antipolar Pbca phase of HfO2 with Ca substituted on 3.12% of the cation sites and 1.56% of the O sites vacant for charge compensation, film constrained in plane to the (111) net of the polar phase, biaxially strained by +3%, own lowest-energy orientation, alloy modeled by one Hf31CaO63 SQS / r2SCAN+rVV10 (remark: not checked against measurements) / min(apc, bpc, cpc): 5.082 angstrom / intermediate pseudo-cubic cell parameter: 5.120 angstrom / longest pseudocubic axis: 5.296 angstrom
a-Ga-Zn-O (cation ratio Ga:Zn = 1:2), O atom (bonded to 3 Ga; 3.37 Å from the defect) at an O vacancy holding two H (charge +2; as one H on metal and a hydroxyl; the missing O was bonded to 1 Ga and 3 Zn; nearest metals Ga at 1.9 Å, Zn at 1.9 Å, Zn at 2.1 Å, Zn at 2.8 Å and Zn at 3.3 Å) / LAK on r2SCAN geometries (remark: such values missed their lab check; a learned potential made the glass) / ¹⁷O QCC (C_Q): 4.84 MHz
clean (110) surface of tungsten, tetrakis(ethylmethylamido)hafnium adsorbed on a full inhibitor layer of 3-hexyne (bound by hexyne → C6H9* + ½ H2; 3.4 per nm²), supercell area of 1.48 nm² / r2SCAN+rVV10 (remark: not checked against measurements) / non-dissociative adsorption energy (negative if bound): -0.85 eV
amorphous SiO2 with 4.1 OH/nm², reaction O-[C4H12NSi]* + HfCp2Me2 → O-Hf(C5H5)2Me* + [C4H12NSi]Me (HfCp2Me2 = bis(cyclopentadienyl)dimethylhafnium) at a full inhibitor layer of bis(dimethylamino)dimethylsilane (bound by SiMe2(NMe2)2 + H* → SiC4H12N* + C2H7N; 2.1 per nm²), 1.45 nm² slab cell, gas phase at 10 Pa / transition-state theory on rev-vdW-DF2//r2SCAN+rVV10 (remark: not checked against measurements; a higher saddle may lie on the way; from a constrained structure, not a true saddle; one patch of a glass that a learned potential made; the slab has a lower form; with estimated vibrations) / log10 of the net turnover frequency in s⁻¹ at 150 °C, neglecting competing reactions: -28.3 / log10 of the net turnover frequency in s⁻¹ at 250 °C, neglecting competing reactions: -23.4 / log10 of the net turnover frequency in s⁻¹ at 350 °C, neglecting competing reactions: -20.0
gaseous Ru(acac)2(CO), name: bis(acetylacetonato)(carbonyl)ruthenium / ωB97X-D3(BJ) / Ru–O distance (center to ligand): 2.032 angstrom / Ru–C distance (center to ligand): 1.774 angstrom / C–Ru–O interatomic angle: 95 deg / smallest angle between two Ru–O bonds at the same Ru atom: 87 deg / maximum O–Ru–O valence angle: 169 deg
pristine ruthenium (0001) substrate, Cl atom (in Cl2Ti; bonded to Ti, and to Ru of the surface; one of 2 alike) of the adsorbed product of the step TiCl3* → TiCl2* + Cl* (earlier: TiCl4 dissociates at its bond to Cl), 0.99 nm⁻² coverage / r2SCAN+rVV10 (remark: the product may have lower forms) / Cl–Ti bond length: 2.34 angstrom / length of the Cl-Ru bond to the substrate: 2.52 angstrom / height h above the top non-H atom of the adsorbate-free slab: 2.6 angstrom
a-In-Zn-O (cation ratio In:Zn = 2:1), O atom (bonded to 3 In and 1 Zn; 3.57 Å from the defect) at interstitial H (charge +1; as a hydroxyl; nearest metals In at 2.6 Å, Zn at 2.6 Å, In at 2.7 Å, In at 3.1 Å and In at 3.2 Å) / r2SCAN (remark: such values missed their lab check; a learned potential made the glass; includes a lasting rearrangement of the glass) / ¹⁷O QCC (C_Q): 2.72 MHz / η (EFG): 0.48
otherwise H-covered Si(110), reaction SbH3(g) → SbH2* + H* (dissociative adsorption) at two bonded surface atoms (bare Si and bare Si), 1.25 nm² cell / HSE06-D3(BJ)//r2SCAN+rVV10 (remark: not checked against measurements) / precursor-state adsorption energy before reaction (negative = bound): -0.68 eV / reaction energy ΔE, separated reactants → product: -2.93 eV
bromellite (beryllium oxide), O vacancy, defect charge q = 0, n_def = 1 × 10^20 cm^-3, orientation-averaged / r2SCAN + T-matrix and Boltzmann transport (remark: this method missed its lab check; a lower structure may have been missed; this charge state may not be the stable one) / lattice thermal conductivity κL at 200 K: 376 W/(m·K) / lattice thermal conductivity κL at 400 K: 168 W/(m·K) / lattice thermal conductivity κL at 600 K: 110 W/(m·K)
amorphous In-Zn oxide (In:Zn = 5:1), In atom (bonded to 6 O; 2.97 Å from the defect) at an O vacancy holding one H (charge +1; as H on metal; the missing O was bonded to 3 In; nearest metals In at 2.1 Å, In at 2.3 Å, In at 2.5 Å, In at 3.1 Å and In at 3.2 Å) / r2SCAN (remark: such values missed their lab check, which had only other elements; a learned potential made the glass) / ¹¹⁵In quadrupolar coupling constant C_Q: 200 MHz / η (EFG): 0.68
Ge(001)-(2×1):H surface, apart from the reacting sites, reaction Ge2H6(g) → GeH3* + GeH3* (dissociative adsorption; GeH3 goes to the Ge atom and GeH3 to the Si atom) at the two atoms of one dimer (bare Ge and bare Si), surface supercell of 2.56 nm² / r2SCAN+rVV10 (remark: not checked against measurements) / precursor-state adsorption energy before reaction (negative = bound): -0.61 eV / reaction energy ΔE, separated reactants → product, at the most favorable site found: -2.35 eV
product complex of the gas-phase silylation Ru(EtCp)2 + SiH4 → Ru(EtCp)(SiH3) + EtCpH, singlet; EtCpH: 1-ethylcyclopentadiene / ωB97X-D3(BJ) / r_Ru–C (bond cleaved in the reaction): 2.11 angstrom / ruthenium-carbon bond order from Mayer analysis for the bond that the reaction breaks: 2.31 / r_H–Si (bond cleaved in the reaction): 2.49 angstrom / hydrogen-silicon bond order from Mayer analysis for the bond that the reaction breaks: 0.00 / Ru–Si distance (bond formed in the reaction): 2.38 angstrom / Ru–Si Mayer BO (bond made in the reaction): 0.81
amorphous form of InGaZnO4, In atom (neighbours O at 2.04, 2.18, 2.18 and 2.22 Å; nearest metal Zn at 2.83 Å; 2.55 Å from the defect) at an O vacancy holding one H (charge 0; as H on metal; the missing O was bonded to 1 In and 3 Zn; nearest metals Zn at 1.7 Å, Zn at 1.9 Å, Zn at 2.6 Å, In at 2.7 Å and Ga at 3.2 Å) / LAK on r2SCAN geometries (remark: not checked against measurements; a learned potential made the glass; the isotropic part lacks core polarization; this form is never the stable one in HSE06) / isotropic part of the ¹¹⁵In hyperfine tensor: 1227 MHz / ¹¹⁵In HFCC (smallest-magnitude principal component): 1160 MHz / principal hyperfine parameter Aii of ¹¹⁵In (second largest in magnitude): 1164 MHz / strongest principal hyperfine coupling to the indium-115 nucleus: 1357 MHz
the gas-phase dissociative electron attachment e⁻ + OF → O + F⁻ / CCSD(T)//ωB97X-D3(BJ) (remark: not checked against measurements) / thermochemical threshold Eth(0 K): -1.22 eV
cubic aluminum phosphide [F-43m], 60° perfect dislocation, Burgers vector 1/2⟨110⟩, line along ⟨110⟩, glide plane (111), core structure: glide set, with a 5/7 ring and a single period, dipole array with cores 19 Å apart / HSE06 on r2SCAN geometries (remark: this method missed its lab check) / energy of the highest occupied state above the bulk valence band maximum, taken over both cores, for a bulk band gap of 2.28 eV: 0.65 eV / lowest unoccupied level relative to the bulk VBM (over both cores, bulk band gap 2.28 eV): 1.85 eV
the gas-phase ion-pair formation e⁻ + CClBrI → CBrI⁺ + Cl⁻ + e⁻ / PBE0-D3(BJ)//ωB97X-D3(BJ) (remark: not checked against measurements) / thermochemical threshold Eth(0 K): 8.01 eV
amorphous oxide with a metal composition of In:Ga:Zn = 2:1:2, O atom (bonded to 1 In, 1 Ga and 2 Zn at 1.82 to 2.17 Å), defect-free, melt-quenched sample 1 / r2SCAN (remark: such values missed their lab check; a learned potential made the glass) / ¹⁷O QCC (C_Q): -1.81 MHz / η (EFG): 0.51
fluorinated wurtzite ZnO (10-10) surface with an F coverage of 11.9 nm⁻², reaction Zn* + F* + SiCl4(g) → ZnCl* + SiFCl3(g) at a top Zn atom (originally bonded to 4 F and 1 O), cell area 1.34 nm² / r2SCAN+rVV10 (remark: not checked against measurements; the surface is metastable, as it has a lower form) / ΔE_uptake of the ligand: -1.12 eV
clean (110) surface of molybdenum, reaction toluidine → C7H8N* + H* (by C-H scission; toluidine = p-toluidine), 1.12 nm² slab cell, gas phase at 10 Pa / transition-state theory on rev-vdW-DF2//r2SCAN+rVV10 (remark: this method missed its lab check on sticking probabilities) / log10 of the net turnover frequency in s⁻¹ at 150 °C, neglecting competing reactions: 4.4 / log10 of the net turnover frequency in s⁻¹ at 250 °C, neglecting competing reactions: 4.3 / log10 of the net turnover frequency in s⁻¹ at 350 °C, neglecting competing reactions: 4.3 / log10 of the net turnover frequency in s⁻¹ at 450 °C, neglecting competing reactions: 4.3
AlBr2I⁻(g) → AlBr2(g) + I⁻(g) / ωB97M-V//ωB97X-D3(BJ) (remark: not checked against measurements) / energy of dissociation at 0 K: 1.98 eV
N on O's site near the interface of amorphous SiO2 on amorphous InGaZnO4 (model 2), in the amorphous InGaZnO4, 1.5 Å away from interface 1 / r2SCAN (remark: one site in one model; a metastable level in HSE06; the glass itself may hold the carrier; the same calculation in HSE06 missed its lab check) / (+2/+1) charge transition level above the a-InGaZnO4 VBM: 0.16 eV
asymmetric 44.4° grain boundary (1 -11 5)/(-1 -1 1) (Σ21) in fcc Cu / LAK + Landauer transport (remark: the same calculation in r2SCAN missed its lab check) / ASR (area-specific resistance): 0.213 fΩ m² / average probability that an electron coming from the (1 -11 5) grain is reflected: 20.8 % / average probability that an electron coming from the (-1 -1 1) grain is reflected: 18.1 % / Landauer conductance per unit cross-sectional area: 0.9134 ×10¹⁵ S/m²
M-phase (P21/c) ZrO2 (111) film with 5 layers of metal ions and vacuum on both sides, 49 Å² surface cell, 1 × (one O swapped for 2 Cl) on each of the top and bottom faces / PBEsol on r2SCAN+rVV10 geometries (remark: not checked against measurements) / surface energy γ (mean of both faces, relative to the crystal and free HCl and H2O at 0 K): 0.82 J m⁻² / E − E_ref (ref.: bulk monoclinic P21/c with isolated HCl and H2O at 0 K): 253.5 meV per cation / substitution energy per O replaced with 2 Cl, relative to the clean slab, with HCl as reactant and H2O as by-product (negative if exothermic): -1.422 eV / absolute vacuum-level difference between the two surfaces: 0.34 eV
the gas-phase reaction Ge(CH2SiMe3)Cl3 → GeCl3 + CH2SiMe3 / a collision-limit estimate on ωB97M-V//PBE0-D3(BJ) (remark: not checked against measurements) / upper-limit estimate of log10(k∞ / s⁻¹) at T = 200 °C: -16.3 / upper-limit estimate of log10(k∞ / s⁻¹) at T = 300 °C: -9.8 / upper-limit estimate of log10(k∞ / s⁻¹) at T = 400 °C: -5.3